Calculated properties

We ran MS0 on BaAl$_2$Te$_4$ (space group Cccm) and found that its calculated band gap is 2.12 eV.

When NbVN$_2$ (space group Imm2) (+2.4% uniaxial strain along [001]) is calculated with DFT-PBEsol, the a-axis length is 2.824 Å, the unit cell dimension b is 5.476 Å, the c is 5.022 Å, the mass per unit volume is 7.348 g cm⁻³, the mean nearest-neighbour distance is 2.119 Å and the minimum distance from Nb to its nearest neighbors is 2.140 Å.

We ran DFT-PBEsol on RbIF (space group I4/mmm) and found that its cell volume per atom is 29.7 A^3/atom.

We ran rVV10 on GaBrI2 (space group C2/m) (at 3 GPa) (remark: without LO-TO splitting) and found that its ω$_{max}$(Γ) is 275 cm⁻¹.

We ran RS-DDH on Rb$_2$TaSBr$_5$ (space group I4mm) and found that its calculated direct gap E$_g$,dir is 3.954 eV.

We ran mTASK on K2TeBr4I2 (space group I4/m) and found that its electron band mass is 0.88 m_e.

We ran r2SCAN+D3(BJ) on tellurium disulfide (space group C2) and found that its calculated band gap is 1.37 eV.

We ran DFT-PBEsol on Zr$_4$FeNi (space group P4/mmm) and found that its incompressibility is 127 GPa.

When ordered Sn$_{0.3}$Si$_{0.7}$ (space group I-4m2) is calculated with SevenNet-l3i5 (machine-learned potential), the formation energy is 0.11 eV atom⁻¹.

We ran rVV10 on Sn$_2$In$_2$STe$_4$ (space group P-3m1) (remark: without LO-TO splitting) and found that its ω$_{max}$(Γ) is 172 cm⁻¹.

We ran r2SCAN0 on Ga$_3$BP$_3$Sb (space group Amm2) and found that its calculated band gap is 2.34 eV.

When Ga6P3SbAs2 (space group Cm) is calculated with GFN1-xTB (tight binding), the lowest optical phonon frequency at Γ (imaginary shown as negative) is 35.16 cm⁻¹.

We ran PET-OMat-S+D3(BJ) (machine-learned potential) on cadmium(II) oxide (space group R3m) (+2% uniaxial strain along [0001]) and found that its lowest optical phonon frequency at Γ (imaginary shown as negative) is 48.87 cm⁻¹.

When ordered Sr$_{0.5}$Ba$_{0.5}$O$_2$ (space group C2/m) is calculated with MACE-MPA-0 (machine-learned potential) (remark: without LO-TO splitting), the ω$_{max}$(Γ) is 900 cm⁻¹.

When MgInBr$_2$Cl (space group P4/mmm) (+1% uniaxial strain along [110]) is calculated with SevenNet-0 (machine-learned potential), the cell volume per atom is 28.7 A^3/atom.

We ran PET-MAD-S 1.6 (machine-learned potential) on InGa5As3Sb3 (space group P3m1) (+2.4% biaxial strain in the (0001) plane) and found that its E(ε) − E(0) is 11.29 meV atom⁻¹ and its average in-plane stress (σ$_{xx}$ + σ$_{yy}$)/2 (tensile > 0) is 2.707 GPa.

When MoPtNi2 (space group Pmm2) is calculated with SevenNet-0 (machine-learned potential), the θ$_D$^el is 299.7 K.

When 1T-tantalum diselenide (+1.6% uniaxial strain along [11-20]) is calculated with BEEF-vdW, the electronic density of states near the Fermi level (within about 0.2 eV) is 0.581 states/eV per atom, the average Fermi velocity is 4.627 10⁵ m/s, the E(ε) − E(0) is 2.126 meV atom⁻¹ and the tension-positive uniaxial stress is 1.714 GPa.

We ran PET-OMat-S (machine-learned potential) on YTiAg$_4$ (space group Cmmm) and found that its formation energy is -0.11 eV atom⁻¹.

When trigonal AgC2N3 (space group P3121) (+4.5% shear strain between [0001] and [11-20]) is calculated with DFT-PBEsol (remark: doubtful: the cell isn't fully relaxed), the mean high-frequency relative permittivity is 4.027 and the isotropically averaged refractive index n(λ → ∞) is 2.007.

When Zr2MoRu (space group Fm-3m) is calculated with PBEsol+SOC, the electronic density of states near the Fermi level (within about 0.2 eV) is 1.078 states/eV per atom and the average Fermi velocity is 4.408 10⁵ m/s.

When B2 CoGa (+2% uniaxial strain along [001], other dimensions held) is calculated with DFT-HSE06, the electronic density of states near the Fermi level (within about 0.2 eV) is 0.306 states/eV per atom, the average Fermi velocity is 3.851 10⁵ m/s, the E(ε) − E(0) is 4.422 meV atom⁻¹ and the tension-positive uniaxial stress is 5.647 GPa.

We ran PET-OMat-S (machine-learned potential) on AuInSn$_2$ (space group P4/mmm) and found that its formation energy is -0.08 eV atom⁻¹.

When VAgAl$_2$ (space group P4/mmm) is calculated with HISS+SOC, the calculated band gap is 0.00 eV.

When Mg4HgS2Se3 (space group R3m) (+1.2% shear strain between [11-20] and [0001]) is calculated with BEEF-vdW, the E(ε) − E(0) is 0.168 meV atom⁻¹ and the stress in shear is 0.172 GPa.

We ran DFT-r2SCAN on HfCoGa$_5$ (space group P4/mmm) and found that its formation energy is -0.35 eV atom⁻¹.

When CdSc$_3$C (space group Pm-3m) is calculated with MACE-MPA-0 (machine-learned potential), the longitudinal sound velocity v$_l$ (polycrystalline) is 6.161 km/s, the transverse elastic wave velocity in the polycrystal is 3.692 km/s and the θ$_D$^el is 457.9 K.

When Ba$_3$Se$_2$Te (space group P-3m1) is calculated with DFT-HSE06, the calculated direct gap E$_g$,dir is 2.686 eV.

When TiPtSn (space group F-43m) (on the lattice of TiPtGe) is calculated with DFT-r2SCAN, the mean nearest-neighbour distance is 2.576 Å and the mean Sn-site bond distance (CN = 4) is 2.576 Å.

We ran rev-vdW-DF2 on HfZr$_2$TiN$_4$ (space group Pmm2) and found that its cell volume per atom is 11.3 A^3/atom.

In experiments on unstrained BaSi2 (orthorhombic BaSi2 type, Pnma), the density is 3.54 g/cm³. When SrSi2-type barium disilicide (+1.5% uniaxial strain along [001]) is calculated with DFT-HSE06, the mass per unit volume is 4.215 g cm⁻³, the mean nearest-neighbour distance is 2.753 Å, the minimum distance from Ba to its nearest neighbors is 3.369 Å, the distance from barium to the furthest atom in its first coordination sphere is 3.419 Å and the mean ε$_{trans}$ is -0.424 %.

We ran DFT-HSE06 on ordered Sc$_{0.5}$In$_{0.5}$N (space group Pmma) and found that its calculated band gap is 1.95 eV.